Computed values

Crystal; Symmetry; Theory; Shear modulus G [GPa]; E [GPa]
Cs2K2Ge3Ta2SiO15; P1; r2SCAN; 25; 65